## substitutional Al on the Ru sublattice at the Σ9 (221)/[1$\bar{1}$0] STGB in CsCl-type RuAl, substituting on the most compressed Ru site, one antisite atom per 0.80 nm²
r²SCAN results
remark: not checked against measurements; the antisite atom relaxes over 1 Å off that site
segregation energy from a substitutional site in bulk RuAl (negative if bound): -0.04 eV